DFT results

## SnGeSi6 in Amm2
DFT-PBEsol results
mixing enthalpy with respect to Cmcm GeSi3 and Cmcm SnSi3: -4.786 meV/atom